Calculated properties

According to DFT-r2SCAN, cubic FeRu (#221) has a magnetic moment per atom of 0.00 μB per atom.
According to DFT-r2SCAN, Li2Pd2Sn (P-3m1) has a magnetic moment per atom of 0.00 μB per atom.
At the r2SCAN+rVV10 level, monoclinic AcBr7Sn2 (#6) shows a magnetic moment per atom of 0.00 μB per atom.
At the r2SCANh level, cubic rubidium niobate shows a magnetic moment per atom of 0.00 μB per atom.
At the r2SCAN+U level, orthorhombic dicalcium ferrite (#25) shows a magnetic moment per atom of 0.00 μB per atom.
At the DFT-r2SCAN level, Mo2CrSi6 (Fmmm) shows a magnetic moment per atom of 0.00 μB per atom.
At the r2SCAN+U level, tetragonal FeMgO6Si2 (#87) shows a magnetic moment per atom of 0.00 μB per atom.
According to DFT-HSE06, AuI (P42/ncm) has a magnetic moment per atom of 0.00 μB per atom.
At the DFT-r2SCAN level, hexagonal Ge2Ni3Sr (#194) shows a magnetic moment per atom of 0.00 μB per atom.
At the DFT-HSE06 level, orthorhombic InNaP2Rb2 (#72) shows a magnetic moment per atom of 0.00 μB per atom.
According to DFT-r2SCAN, tetragonal AcLa2S4 (#122) has a magnetic moment per atom of 0.00 μB per atom.
According to DFT-r2SCAN, tetragonal protactinium diphosphide (#129) has a magnetic moment per atom of 0.00 μB per atom.